DFT results

Task: estimate the rev-vdW-DF2 result for the reaction Ni(Me-amd)2* → Ni(CH3NC(CH3)NCH2)(Me-amd)* + H* on Al/Ni-terminated NiAl(110) precovered with 12.2 Al per nm² (1.64 nm² cell, Me-amd: N,N'-dimethylacetamidinate) (remark: this method missed its lab check on clean surfaces' barriers; the surface itself rearranges; the clean surface was searched harder than the layer; it binds differently on the clean surface).
Answer: coverage-induced shift of the transition-state energy from its clean-surface value, both relative to the gas phase -0.84 eV

Task: estimate the HISS result for a substitutional Ba impurity at the Hf site complexed with an O monovacancy in monoclinic HfO2 (space group P21/c) (at the O site with 3 Hf neighbors (average distance 2.08 Å), spin moment 1 μB in the -1 charge state and 0 μB in the -2 charge state) (remark: such values missed their lab check).
Answer: vertical photoionization energy for electron emission from charge state -2 1.75 eV

Q: What does r2SCAN give for an O atom (bonded to 2 Ga and 2 Zn; 2.80 Å from the defect) at interstitial H (charge -1; as H on metal; nearest metals Zn at 1.7 Å, Ga at 1.7 Å, Zn at 2.7 Å, Zn at 3.0 Å and Zn at 3.1 Å) in amorphous ternary oxide containing gallium and zinc in a mole ratio of 1 to 2 (remark: such values missed their lab check; a learned potential made the glass; usually not the lowest form at this charge)?
A: The ¹⁷O quadrupole coupling constant (C_Q) is -2.07 MHz and the EFG asymmetry parameter η is 0.40.

Task: estimate the PBE0-D3(BJ)/SMD//B3LYP-D4 result for the aqueous cleavage of the Si-O bond of Si-OH at a corner of the cube Si8O12, whose other corners bear H (a cluster model of SiO2) by HF (3 added explicit waters, c(etchant) = 1 mol/L, along the associative path) (remark: this method missed its lab check).
Answer: free energy of activation ΔG_act (25 °C, max. rise from reactants or any prior minimum) 63.5 kJ/mol and log₁₀(k_TST/s⁻¹) per bond (25 °C, [etchant] = 1 M) 1.7

Task: estimate the r²SCAN ΔSCF on r²SCAN+rVV10 geometries result for a Si atom (in Cl5Si2; bonded to 2 Cl and Si, and to O of the surface) of the adsorbed product of the step O-H* + Si2Cl6 → O-Si(SiCl3)Cl2* + HCl (SiCl3 = trichlorosilyl) on (0001) surface of α-quartz (SiO2) with 9.7 geminal silanol groups per nm² (θ = 0.70 nm⁻²) (remark: its lab check passed, but had no case like this; the product may have lower forms).
Answer: Si 2p3/2 core-level binding energy (CLBE, from the surface's pre-adsorption vacuum level, aligned to one measured peak) 108.57 eV, Si 2p3/2 CLS relative to the substrate component -0.11 eV, initial-state component of the Si 2p3/2 binding energy shift with respect to the substrate line 0.52 eV and Si 2p3/2 core-level shift from the substrate line (final-state part only) -0.63 eV

Task: estimate the r²SCAN-D4/SMD//B3LYP-D4 result for the cleavage of the Ge–Ge bond in Ge(OH)F2-GeH3 (Ge cluster model) by HF in aqueous solution (3 added explicit waters, c(etchant) = 1 mol/L, along the associative path) (remark: this method missed its lab check; ωB97M-V's barriers for Ge and SiGe are far above those from measured etch rates).
Answer: free energy of activation ΔG_act (25 °C, max. rise from reactants or any prior minimum) 172.5 kJ/mol and log₁₀(k_TST/s⁻¹) per bond (25 °C, [etchant] = 1 M) -17.4

Q: What does r2SCAN give for an O atom (bonded to 3 Ga and 1 Zn; to 2 Ga and 1 Zn without the defect; 2.47 Å from the defect) at an O vacancy holding one H (charge -1; as H on metal; the missing O was bonded to 2 Ga and 1 Zn; nearest metals Zn at 1.7 Å, Ga at 1.9 Å, Zn at 2.5 Å, Zn at 3.0 Å and Ga at 3.1 Å) in amorphous ternary oxide containing gallium and zinc in a mole ratio of 1 to 1 (remark: such values missed their lab check; a learned potential made the glass; metals trap two of the electrons; includes a lasting rearrangement of the glass; the sign means little, as η is near 1)?
A: The ¹⁷O quadrupole coupling constant (C_Q) is -3.63 MHz and the EFG asymmetry parameter η is 0.93.

Q: What does optB88-vdW//rev-vdW-DF2 give for the reaction NiCl2* → NiCl* + Cl* on Ni-terminated δ-Ni2Si(100) (axes b < a < c) precovered with 3.8 N(CH3)2 per nm² (1.05 nm² cell) (remark: the same calculation in rev-vdW-DF2 missed its lab check on clean surfaces' barriers; the surface itself rearranges; the layer rearranges into a higher form than its reference, and a lower one may exist)?
A: The intrinsic activation energy of the surface step, from the adsorbed reactant is 0.08 eV, the transition-state energy referenced to the vapor-phase reactant is -3.19 eV and the coverage-induced shift of the transition-state energy from its clean-surface value, both relative to the gas phase is 0.35 eV.